| formula | symmetry | method | remark | energy of mixing ΔE_mix (reference states: GaAl₃As₃Sb and GaAl₃P₃Sb, both in space group Amm2) [meV atom⁻¹] |
|---|---|---|---|---|
| ordered Ga₀.₂₅Al₀.₇₅As₀.₂₅P₀.₅Sb₀.₂₅ | Amm2 | LDA+SOC | doubtful: it includes the strain energy of another functional's geometry | -2.910 |